| Crystal | Case | Theory | Remark | Hf 4f7/2 core ionization energy (relative to the vacuum level of the surface with no adsorbate, calibrated using one experimental peak) [eV] |
|---|---|---|---|---|
| hydroxylated (-111) face of monoclinic-phase HfO2 bearing 2.3 terminal and 2.3 bridging OH groups per square nanometer | surface Hf atom (bonded to 6 O, and to S of the adsorbate; 1.8 Å below the adsorbate-free surface's top heavy atom) beside intact adsorbed EtSH, surface coverage 0.76 nm⁻² | r2SCAN ΔSCF on r2SCAN+rVV10 geometries | its lab check passed, but had no case like this; its calibration, in a metal, may not carry over; less sure for a transition metal in a compound | 21.43 |